First-principles data

BaSiAs$_2$ [I$\bar{4}$2d, no. 122] | DFT-HSE06 | electronic contribution to the dielectric constant: 9.62 | n: 3.10 | birefringence: 0.306 | below-gap reflectance: 0.262 | electronic polarizability: 18.9 Å³ per formula unit
BaScBSe4 [P21/m] | DFT-HSE06 | electronic contribution to the dielectric constant: 6.48 | n: 2.55 | birefringence: 0.175 | below-gap reflectance: 0.190 | electronic polarizability: 26.2 Å³ per formula unit
BaAg$_2$F$_6$ [P$\bar{3}$1m, no. 162] | PBEsol+U | electronic contribution to the dielectric constant: 2.78 | ionic dielectric constant: 5.20 | n: 1.67 | birefringence: 0.271 | below-gap reflectance: 0.062 | electronic polarizability: 14.5 Å³ per formula unit
PbMnO(BO$_3$) [Pnma, no. 62] | r²SCAN+U and HSE06 | electronic contribution to the dielectric constant: 4.42 | ionic dielectric constant: 10.6 | n: 2.10 | birefringence: 0.179 | below-gap reflectance: 0.126 | electronic polarizability: 11.1 Å³ per formula unit
Rb$_2$CrF$_6$ [Fm$\bar{3}$m, no. 225] | r²SCAN+U and HSE06 | electronic contribution to the dielectric constant: 2.11 | ionic dielectric constant: 3.08 | n: 1.45 | birefringence: 0.000 | below-gap reflectance: 0.034 | electronic polarizability: 9.86 Å³ per formula unit
Ca$_2$Hf$_3$O$_8$ [C2/m, no. 12] | DFT-HSE06 | electronic contribution to the dielectric constant: 3.41 | n: 1.85 | birefringence: 0.168 | below-gap reflectance: 0.088 | electronic polarizability: 19.5 Å³ per formula unit
C$_{12}$H$_{14}$CuN$_4$O$_5$ [C2, no. 5] | DFT-HSE06 | electronic contribution to the dielectric constant: 2.81 | n: 1.68 | birefringence: 0.201 | below-gap reflectance: 0.064 | electronic polarizability: 29.5 Å³ per formula unit
Mo3Te2Se4 [P-6m2] | r²SCAN and r²SCAN+rVV10 | electronic contribution to the dielectric constant: 13.5 | ionic dielectric constant: 0.59 | n: 3.68 | birefringence: 1.609 | below-gap reflectance: 0.328 | electronic polarizability: 39.7 Å³ per formula unit
Mg$_3$ZnO$_4$ [P$\bar{4}$3m, no. 215] | DFT-HSE06 | electronic contribution to the dielectric constant: 2.98 | n: 1.72 | birefringence: 0.000 | below-gap reflectance: 0.071 | electronic polarizability: 8.97 Å³ per formula unit
cubic sodium sulfide | DFT-r2SCAN | electronic contribution to the dielectric constant: 3.20 | ionic dielectric constant: 2.97 | n: 1.79 | birefringence: 0.000 | below-gap reflectance: 0.080 | electronic polarizability: 6.97 Å³ per formula unit
Ba$_2$Nb$_2$O$_7$ [C2/m, no. 12] | DFT-r2SCAN | electronic contribution to the dielectric constant: 3.10 | ionic dielectric constant: 4.88 | n: 1.76 | birefringence: 0.028 | below-gap reflectance: 0.076 | electronic polarizability: 22.1 Å³ per formula unit
CuNi$_2$AsO$_6$ [R3, no. 146] | r²SCAN+U and HSE06 | electronic contribution to the dielectric constant: 9.86 | ionic dielectric constant: 8.67 | n: 3.14 | birefringence: 0.297 | below-gap reflectance: 0.267 | electronic polarizability: 17.1 Å³ per formula unit